DFT results

With r2SCAN+rVV10, we obtain for single Re atom on unsupported 1H-phase WS2 monolayer with one W atom removed (remark: this method missed its lab check) an adsorption energy at the most stable site relative to bulk Re, negative if more stable than the bulk of -4.86 eV and an energy change from an adatom on the pristine sheet to the most stable site of -11.67 eV.
With r2SCAN+rVV10, we obtain for single Re adatom on freestanding single-layer h-BN with an B-centred tetravacancy (central B and its three neighbours removed) (remark: this method missed its lab check; the path didn't fully converge) a saddle-point energy for Re permeation through the sheet, relative to bulk Re of 4.31 eV and a transition-state energy for passing through the sheet, relative to an adatom on the pristine sheet of -3.42 eV.